Computed values

DD-r2SCAN gives the complex formed by a substitutional In impurity at the Hf site and a substitutional Si impurity at the Hf site in monoclinic HfO₂ (P2₁/c) (in its lowest form at each charge) (remark: not checked against measurements) a lowest diagonal component of the elastic dipole tensor in its principal axes, for charge state -1 and a Fermi level at the valence band edge (positive if it swells the crystal) of -14.7 eV, an intermediate principal value of the elastic dipole tensor (positive = expansive) for charge state -1, Fermi level at the VBM of 7.4 eV and a largest principal value of the elastic dipole tensor in charge state -1 with the Fermi level at the VBM (positive for lattice expansion) of 12.6 eV.